Within DFT (PBEsol), a V_Si⁰ center in manganese cobalt silicide MnCo2Si (space group P4/mmm, no. 123) (32-atom simulation cell, with respect to the elemental phases) is found to have a formation energy of 3.29 eV.
Within DFT (PBEsol), Hf3Cr2FeAu3Si6 (space group F222, no. 22) is found to have an average DOS within approximately ±0.4 eV of the Fermi level of 0.670 states/eV per atom, a spin polarization near the Fermi level of -19.16 %, a maximum spin magnetic moment on a single atom of 1.497 μ_B and a HfFeAuSi2–HfCrAuSi2 mixing energy (I-4m2 endmembers as reference) of 1.653 meV per atom.
A Mn_Cu⁰ center (next to 8 Al and 6 Cu) in Mn-Cu-Al compound MnCu3Al4 (space group P4/mmm, no. 123) (32-atom simulation cell) was studied in r2SCAN+rVV10, where its average DOS within approximately ±0.4 eV of the Fermi level equals 0.297 states/eV per atom, its spin polarization near the Fermi level equals -24.43 %, its net spin magnetic moment per cell equals 13.5 μ_B and its maximum spin magnetic moment on a single atom equals 3.163 μ_B.
Within DFT (PBEsol), a V_Te⁰ center (site 3 of 6) in Cd4Hg3SeTe6 (space group P1, no. 1) (28-atom simulation cell, with respect to the elemental phases) is found to have a formation energy of 1.78 eV.
A H_i⁰ center in zirconium rhodium phosphide ZrRh5P (space group P4/mmm, no. 123) (28-atom simulation cell, with respect to the elemental phases) was studied in AM05 (remark: doubtful: it includes the strain energy of another functional's geometry), where its formation energy equals -0.43 eV.
The (110) surface of Nb2MoCo (space group P4/mmm) (6.7 Å film) was studied in DFT (PBEsol), where its net magnetic moment μ equals 0.06 μB/atom.
Within BEEF-vdW, ordered Hf0.5Zr0.5NbSe3Te (space group Pm, no. 6) is found to have an average DOS within approximately ±0.4 eV of the Fermi level of 0.524 states/eV per atom and a HfNbSe3Te–ZrNbSe3Te mixing energy (Pm endmembers as reference) of 2.815 meV per atom.
Within HSE06 hybrid DFT, the (110) surface of MgZnSe2 (space group Pna21) (10.7 Å film) is found to have a conduction band minimum below the vacuum level of 3.38 eV.
A V_Hf⁰ center in Mg-Hf-Ni compound MgHfNi4 (space group F-43m, no. 216) (24-atom simulation cell, with respect to the elemental phases) was studied in HSE06 hybrid DFT (remark: doubtful: it includes the strain energy of another functional's geometry), where its formation energy equals 2.83 eV.
La2YSn (space group P4/mmm) was studied in r2SCAN meta-GGA, where its ΔHf equals -0.52 eV per atom.
Within HSE06 hybrid DFT, a V_B⁰ center in Cr5B2Ge (space group I4/mcm, no. 140) (32-atom simulation cell, with respect to the elemental phases) (remark: doubtful: it includes the strain energy of another functional's geometry) is found to have a formation energy of 2.42 eV.
Within r2SCAN+rVV10, a Xe_i⁰ center in La-Ru compound LaRu (space group P6_3/mmc, no. 194) (32-atom simulation cell, with respect to the elemental phases) (remark: doubtful) is found to have a formation energy of 5.92 eV.
Within r2SCAN meta-GGA, a Ga_Si center in yttrium copper silicide YCuSi (space group P4/nmm, no. 129) (1 out of 8) is found to have a unit-cell edge length a of 4.107 Å, a cell parameter along the c axis of 6.577 Å, a mean dopant–neighbour distance over the 4 closest atoms of 2.560 Å and a relative change in mean atomic volume of 0.840 %.
Al substituting for Si (site 1 of 6) in Si3C2Ge (space group P1) (1 in 12) was studied in r2SCAN meta-GGA, where its average DOS within approximately ±0.4 eV of the Fermi level equals 0.092 states/eV per atom.
Within MS-B86bl, the Fr-Na-Bi compound FrNa2Bi (space group Pmmn, no. 59) (remark: doubtful: it includes the strain energy of another functional's geometry) is found to have a ΔHf of -0.34 eV per atom.
Within HSE06 hybrid DFT, plutonium(III) oxyfluoride (space group P4/nmm, no. 129) is found to have a net magnetic moment μ of 1.67 μB/atom.
Within r2SCAN meta-GGA, In4AlP2Sb3 (space group Imm2) is found to have a CBM effective mass of 0.04 mₑ.
Within TASK, the (110) facet of Pt-Au compound Pt3Au (space group Pmmm, no. 47) (11.4-Å-thick slab) is found to have a WF of 5.43 eV.
the Mg-Sc-Hf compound Mg2Sc3Hf (space group P4/mmm, no. 123) was studied in vdW-DF-C09, where its average DOS within approximately ±0.4 eV of the Fermi level equals 1.105 states/eV per atom.
The (110) facet of Fe-Pt-Ni compound Fe3Pt2Ni (space group P4/mmm, no. 123) (7.5-Å-thick slab) was studied in HISS, where its average DOS within approximately ±0.2 eV of the Fermi level equals 0.271 states/eV per atom, its spin polarization near the Fermi level equals -14.68 % and its maximum spin magnetic moment on a single atom equals 3.554 μ_B.
Within r2SCAN meta-GGA, a Zn_In center in ordered MgIn0.5Ga0.5 (space group P4/mmm, no. 123) (8.33% Zn doping) (remark: doubtful) is found to have an average DOS within approximately ±0.4 eV of the Fermi level of 0.325 states/eV per atom.
Zr6SiSb2 (space group P-62m, no. 189) was studied in DFT (PBEsol) (remark: without LO-TO splitting), where its highest-frequency Γ mode without LO–TO splitting equals 422 1/cm.
Within DFT-LDA, a Rh_Co center (site 5 of 5) in Co-Ni-Ag compound Co5Ni3Ag2 (space group P3m1, no. 156) (20% Rh doping) is found to have an average DOS within approximately ±0.4 eV of the Fermi level of 1.902 states/eV per atom, a spin polarization near the Fermi level of -16.18 %, a net spin magnetic moment per cell of 3.64 μ_B and a maximum spin magnetic moment on a single atom of 1.878 μ_B.
the calcium magnesium manganese selenide CaMg2MnSe4 (space group Fmmm, no. 69) was studied in r2SCAN+rVV10, where its maximum spin magnetic moment on a single atom equals 4.471 μ_B.